{"compound": "dipalladium silicide (Pd2Si)", "space_group": "P-62m", "system": "La dissolved, chemical potentials bounded by the elemental phases or spontaneous vacancy formation, competing compounds not considered", "method": "optB86b-vdW on r2SCAN geometries", "remark": "the same calculation in r2SCAN missed its lab check; this route is in doubt", "activation energy for Pd-vacancy-mediated diffusion at equilibrium under Pd-rich conditions, referenced to the most stable site [eV]": 3.96, "activation energy for Pd-vacancy-mediated diffusion at equilibrium under Si-rich conditions, referenced to the most stable site [eV]": 1.41}